Simulation summary

| crystal | system | theory | remark | ⁷¹Ga quadrupole coupling constant (C_Q) [MHz] | asymmetry parameter η of the electric field gradient tensor |
|---|---|---|---|---|---|
| amorphous InGaZnO4 (cooled at 270 K/ps) | Ga atom (bonded to 4 O; 3.54 Å from the defect) at interstitial H (charge -1; as a hydroxyl; nearest metals Ga at 2.2 Å, Ga at 2.3 Å, Ga at 2.6 Å, Zn at 2.7 Å and Ga at 2.8 Å) | r2SCAN | such values missed their lab check; a learned potential made the glass; metals trap two of the electrons, and in HSE06 such forms are almost never as stable as charge +1; includes a lasting rearrangement of the glass | 11.5 | 0.85 |